Calculated properties

When the (111) surface of Au in Fm-3m (21.6 Å film) is calculated with PBE, the density of electronic states g(E) within roughly 0.2 eV on either side of the Fermi level is 0.306 states/eV per atom.
When CsSnICl2 in P4/mmm is calculated with PBEsol, the Debye temperature from elastic constants is 154.2 K.
We ran LDA on InAl3C3 in P-6m2 and found that its density of electronic states g(E) within roughly 0.4 eV on either side of the Fermi level is 0.254 states/eV per atom.
When the (11-20) surface of NiAgAl2 in R3m (4.3 Å film) is calculated with r2SCAN, the WF is 4.30 eV.